DFT results

Crystal	Space group	System	Theory	Result
Ag$_3$NSeO$_3$	R3c	interstitial hydrogen atom	the study of a defect (r2SCAN, against HSE06's band edges)	defect's formation energy in mid-gap, under the growth that favours it 0.85 eV
Ca$_4$GeN$_4$	P2$_1$/c	interstitial carbon atom	the study of a defect (r2SCAN, against HSE06's band edges)	defect's formation energy in mid-gap, under the growth that favours it 2.19 eV; interstitial's formation energy in mid-gap, from its element 1.20 eV
Zn$_3$TeS$_2$	Cc	interstitial iron atom	the study of a defect (r2SCAN, against HSE06's band edges)	defect's formation energy in mid-gap, under the growth that favours it 2.41 eV; interstitial's formation energy in mid-gap, from its element 2.41 eV
Ba3Lu2O6	I4/mmm	interstitial Li	the study of a defect (r2SCAN, against HSE06's band edges)	defect's formation energy in mid-gap, under the growth that favours it -0.69 eV; mid-gap cost of interstitial Li from its element -1.04 eV
KSO$_2$Br	Pmmn	boron substituting for sulfur	the study of a defect (r2SCAN+rVV10, against HSE06's band edges, with one trapped carrier's self-interaction removed)	defect's formation energy in mid-gap, under the growth that favours it 1.92 eV
CdIn4As4Se	R3m	interstitial S	the study of a defect (r2SCAN+rVV10, against HSE06's band edges)	defect's formation energy in mid-gap, under the growth that favours it 1.93 eV; interstitial's formation energy in mid-gap, from its element 1.04 eV
HgCd$_2$S$_3$	Cc	germanium substituting for sulfur	the study of a defect (r2SCAN+rVV10, against HSE06's band edges)	defect's formation energy in mid-gap, under the growth that favours it 2.46 eV
Pb$_3$TiO$_5$	P2$_1$	lithium substituting for lead	the study of a defect (r2SCAN, against HSE06's band edges, with one trapped carrier's self-interaction removed)	defect's formation energy in mid-gap, under the growth that favours it 0.43 eV
CuC$_2$N$_3$	Cmcm	interstitial cadmium atom	the study of a defect (r2SCAN+rVV10, against HSE06's band edges)	defect's formation energy in mid-gap, under the growth that favours it 1.77 eV; interstitial's formation energy in mid-gap, from its element 1.56 eV
La3ScO6	R-3	interstitial Fe	the study of a defect (r2SCAN, against HSE06's band edges)	defect's formation energy in mid-gap, under the growth that favours it 2.05 eV; interstitial's formation energy in mid-gap, from its element 2.05 eV
CaGeF$_6$	R$\bar{3}$	sodium substituting for calcium	the study of a defect (r2SCAN+rVV10, against HSE06's band edges, with one trapped carrier's self-interaction removed)	defect's formation energy in mid-gap, under the growth that favours it -0.70 eV
BeP2	C2/c	Li on Be's site	the study of a defect (r2SCAN, against HSE06's band edges)	defect's formation energy in mid-gap, under the growth that favours it 1.39 eV
InAlN2	Pmc21	interstitial Ni	the study of a defect (r2SCAN, against HSE06's band edges)	defect's formation energy in mid-gap, under the growth that favours it 3.29 eV; interstitial's formation energy in mid-gap, from its element 2.68 eV
GaAl$_3$O$_6$	P$\bar{1}$	magnesium substituting for gallium	the study of a defect (r2SCAN, against HSE06's band edges, with one trapped carrier's self-interaction removed)	defect's formation energy in mid-gap, under the growth that favours it 0.88 eV
Bi$_3$ScS$_6$	R$\bar{3}$	copper substituting for bismuth	the study of a defect (r2SCAN, against HSE06's band edges)	defect's formation energy in mid-gap, under the growth that favours it 0.75 eV
zinc-blende BP	F$\bar{4}$3m	antimony substituting for phosphorus	the study of a defect (r2SCAN, against HSE06's band edges)	defect's formation energy in mid-gap, under the growth that favours it 1.99 eV
Mg2CdSeS2	Cmc21	As on S's site	the study of a defect (r2SCAN+rVV10, against HSE06's band edges)	defect's formation energy in mid-gap, under the growth that favours it 1.61 eV
Ga$_7$AlO$_{12}$	P$\bar{1}$	interstitial silver atom	the study of a defect (r2SCAN, against HSE06's band edges)	defect's formation energy in mid-gap, under the growth that favours it 3.90 eV; interstitial's formation energy in mid-gap, from its element 3.90 eV
Bi$_{14}$O$_{20}$(SO$_4$)	Cm	lead substituting for bismuth	the study of a defect (r2SCAN, against HSE06's band edges)	defect's formation energy in mid-gap, under the growth that favours it 0.06 eV
Hg$_3$SeS$_2$	Cc	interstitial zinc atom	the study of a defect (r2SCAN+rVV10, against HSE06's band edges)	defect's formation energy in mid-gap, under the growth that favours it 0.23 eV; interstitial's formation energy in mid-gap, from its element -1.23 eV
ZrSi$_2$O$_6$	C2/c	interstitial fluorine atom	the study of a defect (r2SCAN, against HSE06's band edges)	defect's formation energy in mid-gap, under the growth that favours it 1.07 eV; mid-gap cost of interstitial F from its element -1.67 eV
BeTe	F-43m	Pb on Te's site	the study of a defect (r2SCAN, against HSE06's band edges)	defect's formation energy in mid-gap, under the growth that favours it 2.83 eV
Ag$_2$CdGeTe$_3$Se	Cm	interstitial fluorine atom	the study of a defect (r2SCAN+rVV10, against HSE06's band edges)	defect's formation energy in mid-gap, under the growth that favours it 0.90 eV; interstitial's formation energy in mid-gap, from its element -2.44 eV
Mg$_9$Si$_5$	P6$_3$/m	interstitial oxygen atom	the study of a defect (r2SCAN, against HSE06's band edges)	defect's formation energy in mid-gap, under the growth that favours it 1.51 eV; interstitial's formation energy in mid-gap, from its element -4.13 eV